When Ta4Nb4MnFe (space group Cmmm) is calculated with r²SCAN, the volume per atom is 16.4 Å³ per atom.
We ran PET-OMat-S+D3(BJ) (machine-learned potential) on BeCdSe2 (space group P-4m2) and found that its volume per atom is 22.1 Å³ per atom.
When GaIn4P2As3 (space group Imm2) (+2% biaxial strain in the (001) plane) is calculated with HISS, the volume per atom is 26.1 Å³ per atom.
We ran OFR2 on hexagonal YPd2Al intermetallic (space group P6_3/mmc) and found that its volume per atom is 18.3 Å³ per atom.